Simulation summary

SevenNet-0 (machine-learned potential) gives the (001) face of triclinic Ni2SeTe2 [P-1, No. 2] (9.9 Å film) a γ_surf of 0.03 J/m2.
BEEF-vdW gives the (101) surface of WPt5Cu4 [P4/mmm] (10.9 Å film) (remark: doubtful: it includes the strain energy of another functional's geometry) a γ_surf of 1.87 J/m2.
r²SCAN gives the (100) face of tetragonal LaIr2In2 [I4/mmm, No. 139] (6.4 Å film) a γ_surf of 1.18 J/m2.
HSE06 predicts that the (11-20) surface of Sc2TeSe [P-6m2] (7.7 Å film) (remark: doubtful: it includes the strain energy of another functional's geometry) has a γ_surf of 0.75 J/m2.
PET-OMat-S (machine-learned potential) predicts that the (010) face of orthorhombic TaCo [Cmcm, No. 63] (12.4 Å film) has a γ_surf of 2.41 J/m2.
revTPSS gives the (010) face of orthorhombic KCNS [Pbcm, No. 57] (6.6 Å film) (remark: doubtful: it includes the strain energy of another functional's geometry) a γ_surf of 0.13 J/m2.
BEEF-vdW predicts that the (001) face of D011 nickel trialuminide (4.8 Å film) (remark: doubtful: it includes the strain energy of another functional's geometry) has a γ_surf of 1.28 J/m2.
HSE12s predicts that the (010) face of monoclinic Na6CdGe2 [C2/m, No. 12] (5.2 Å film) (remark: doubtful: it includes the strain energy of another functional's geometry) has a γ_surf of 0.32 J/m2.